DFT results

| Compound | System | Functional | Result |
|---|---|---|---|
| gaseous Bi(OH)2 | name: dihydroxobismuth | ωB97M-V//ωB97X-D3(BJ) | Bi 6p component of the MO emptied upon vertical ionization 85 %; O 2p component of the MO emptied upon vertical ionization 11 %; rms radius of the hole orbital for vertical ionization 1.8 Å |
| gaseous Bi(SH)2 | name: bis(sulfanyl)bismuth | ωB97M-V//ωB97X-D3(BJ) | Bi 6p component of the MO emptied upon vertical ionization 76 %; S 3p component of the MO emptied upon vertical ionization 20 %; rms radius of the hole orbital for vertical ionization 2.0 Å |